First-principles data

At the r2SCAN level, a neutral vacant phosphorus site (Va_P) in rocksalt SnP (32-atom supercell) (remark: doubtful) shows a DOS within ~0.4 eV of E_F of 0.361 states/eV per atom.
At the LDA level, Bi substituting for Co in NiCoO2 (R-3m) (1 in 7) shows a DOS within ~0.4 eV of E_F of 0.731 states/eV per atom, a spin polarisation in the vicinity of the Fermi level of -5.72 %, a total spin magnetic moment of the cell of 0.860 μB and a highest spin moment of any atom of 0.180 μB.
According to LDA, hexagonal Zr3O (P6322) has a DOS within ~0.4 eV of E_F of 0.717 states/eV per atom.
At the LDA level, rhombohedral ScGeSbTe4 (R3m) shows a DOS within ~0.4 eV of E_F of 0.124 states/eV per atom.
According to r2SCAN, a neutral antimony-on-arsenic antisite defect (Sb_As) (next to 1 Ga and 3 In) in rhombohedral Ga6InAs2Sb5 (R3m) (42-atom supercell) has a DOS within ~0.4 eV of E_F of 0.039 states/eV per atom.
According to PBE, Al substituting for Si (next to 2 Mo, 4 Pt and 2 Si) in MoPt2Si3 (Pmc21) (1 in 12) has a DOS within ~0.4 eV of E_F of 0.202 states/eV per atom.
According to LDA, a substitutional nitrogen impurity at the sulfur site (N_S) (next to 3 Ti) in hexagonal MoTiS4 (P-6m2) (1 in every 16 substituted) (remark: doubtful: the average over energy may be far from the value at the Fermi level itself, and can even change the other way) has a DOS within ~0.4 eV of E_F of 0.200 states/eV per atom.
At the PBE level, a neutral Ni-on-Ru antisite in RuNiAgAl2 (I4mm) (25-atom cell) shows a DOS within ~0.4 eV of E_F of 0.441 states/eV per atom.
According to r2SCAN, a substitutional gallium impurity at the nickel site (Ga_Ni) in trigonal Al3NiPt (P3m1) (1 in every 6 substituted) has a DOS within ~0.4 eV of E_F of 0.200 states/eV per atom.
According to PBEsol, TiZnGa2 (P4/mmm) has a DOS within ~0.4 eV of E_F of 0.332 states/eV per atom.
At the r2SCAN level, RuIr3O8 (Cmmm) shows a DOS within ~0.4 eV of E_F of 0.451 states/eV per atom.
According to r2SCAN, a substitutional fluorine impurity at the oxygen site (F_O) (next to 2 Ru and 1 W) in orthorhombic WRuO5 (Amm2) (x_F = 20%) has a DOS within ~0.4 eV of E_F of 0.324 states/eV per atom.